Calculated properties

At the r²SCAN+rVV10 level, BaSr2In2Sb4 (space group C2/m) shows an absorption cross section per unit volume of a small sphere in water from 400 to 700 nm of 11 μm²/μm³ and an absorption cross section per unit volume of a small sphere in water from 700 to 1350 nm of 2.9 μm²/μm³.
According to r2SCAN, Sc5Ir4Au (space group P4/mmm) has a volume per atom of 17.1 Å^3/atom.
At the r2SCAN level, Sr2CaAu4Al3 (space group P-4m2) shows a strontium electric field gradient (Vzz) of 2.35 ×10²¹ V/m², a Sr quadrupolar asymmetry parameter ηQ of 0.34, a Sr NQCC (absolute value) of 17.3 MHz, a highest nuclear quadrupole resonance frequency of strontium of 2.86 MHz, a calcium electric field gradient (Vzz) of 2.90 ×10²¹ V/m² and a Ca quadrupolar asymmetry parameter ηQ of 0.00.
According to r2SCAN, EuYRh2B2N2 (space group P4mm) has a m(Eu) of 6.40 Bohr magnetons.
According to r2SCAN, TmLuCu2O2Se2 (space group P4mm) has a mean Bader basin volume V_Bader of Tm of 13.3 Å3, a mean Bader basin volume V_Bader of Lu of 12.9 Å3, a mean Bader basin volume V_Bader of Cu of 12.9 Å3, a mean Bader basin volume V_Bader of O of 11.8 Å3 and a mean Bader basin volume V_Bader of Se of 25.4 Å3.
According to r2SCAN, LiHgNpO5 (space group C2/c) has a closest Np–O contact distance of 1.82 Å, a closest Li–O contact distance of 1.97 Å and a closest Hg–O contact distance of 2.00 Å.
At the r²SCAN+rVV10 level, CePtSb (space group F-43m) shows a Ce 5d electron count per atom (filled states) of 2.3, a centre of gravity of the occupied Ce 5d states with respect to the top of the valence band of -3.06 eV, a Ce 4f electron count per atom (filled states) of 1.1, a centre of gravity of the occupied Ce 4f states with respect to the top of the valence band of -0.46 eV, a Pt 5d electron count per atom (filled states) of 8.9 and a centre of gravity of the occupied Pt 5d states with respect to the top of the valence band of -3.74 eV.
At the r2SCAN level, AcOsAl4Si2 (space group P4/mmm) shows an Al 3p electron count per atom (filled states) of 1.9, an aluminum 3p band centre (filled states only, Fermi level at zero) of -4.08 eV, a Si 3p electron count per atom (filled states) of 2.9 and a silicon 3p band centre (filled states only, Fermi level at zero) of -3.61 eV.
At the r2SCAN level, tetragonal barium molybdate(VI) shows a ΔE(VB1–VB2) of 0.00 eV.
According to r2SCAN, Pd2CuZn (space group P4/mmm) has a real permittivity ε′ at 633 nm of -8.7 and an imaginary part of the relative permittivity at 633 nm of 18.
According to r²SCAN shifted to the HSE06 gap, K3Al2H9 (space group P63/mmc) has a n∞ of 1.67, a high-frequency dielectric constant ε∞ of 2.79, a real refractive index (589 nm) of 1.70, a long-wavelength Δn of 0.040, a Δn(589 nm) of 0.045 and a reciprocal dispersive power of 30.
At the r2SCAN level, Gd3In (space group Pm-3m) shows a CIE L* of 78, an a* of 1, a b* value of 7 and a C* of 7.
According to HSE06, C10H18BaN2O18 (space group C2/m) has a calculated VBM–CBM gap of 4.89 eV.
At the r²SCAN+rVV10 shifted to the HSE06 gap level, Cs3Ag2I2Br3 (space group I4/mmm) shows a n(E ⊥ c) at 589 nm of 1.90 and a refractive index along the c axis at 589 nm of 1.83.
At the r2SCAN level, LiGdAuAl (space group F-43m) shows an E_hull of 11 meV atom⁻¹, a crystal binding energy relative to isolated atoms of 3.77 eV atom⁻¹, a ρ of 8.53 g/cm^3 and an energy of formation including the spin-orbit interaction of -0.639 eV atom⁻¹.
According to r2SCAN, LaYRh2Ga2 (space group P-3m1) has a La-5d N(EF) per eV per La atom of 0.57, a La-4f N(EF) per eV per La atom of 0.086, an Y-4d N(EF) per eV per Y atom of 0.53, a Rh-4d N(EF) per eV per Rh atom of 0.40, a Ga-4s N(EF) per eV per Ga atom of 0.042 and a Ga-4p N(EF) per eV per Ga atom of 0.55.
At the r²SCAN+rVV10 level, Sc5Te6 (space group C2/m) shows a plasma energy of 3.46 eV, a vF,rms of 4.64 ×10⁵ m/s, a ρ0λ product of 20.1 ×10⁻¹⁶ Ω m², a minimum plasma frequency of 3.20 eV, a highest plasma frequency ωp in any direction of 3.80 eV and a ρλ along the most favorable axis of 16.8 ×10⁻¹⁶ Ω m².
At the r2SCAN level, Ba(ClO4)2 (barium perchlorate) (space group Fddd) shows an electron effective mass along the c axis of 0.62 mₑ, a conduction-band effective mass along a of 0.67 mₑ and an electron mass parallel to the b-axis of 0.79 mₑ.
At the r2SCAN level, Ba4CaZr5O15 (space group Cmmm) shows a mean Bader basin volume V_Bader of Ba of 22.5 Å3, a mean Bader basin volume V_Bader of Ca of 14.1 Å3, a mean Bader basin volume V_Bader of Zr of 9.8 Å3 and a mean Bader basin volume V_Bader of O of 14.2 Å3.
At the HSE06 level, BaScSe3 (space group C2/m) shows a calculated VBM–CBM gap of 2.27 eV.
According to r²SCAN+U+rVV10, FrNaFe2Cl8 (space group C2/m) has an average Bader charge of Fr of 0.91 e, an average Bader charge of Na of 0.89 e, an average Bader charge of Fe of 1.62 e and an average Bader charge of Cl of -0.63 e.
According to r²SCAN+rVV10, C3H3NOS2 (space group P21/c) has an E_f of -0.23 eV atom⁻¹.
At the r²SCAN + spin-orbit coupling level, Ag2ScCl5 (space group Cmcm) shows a SOC-induced valence-band spin splitting of 0.00 meV, a valence-band linear Rashba/Dresselhaus spin-splitting coefficient of 0.00 eV Å, a conduction-band spin splitting Δc of 0.00 meV and a SOC-induced spin-splitting parameter α (conduction band) of 0.00 eV Å.
At the r²SCAN+rVV10 level, FeTe (iron monotelluride) (space group Cmme) shows a net magnetization of 0.00 μ_B/atom.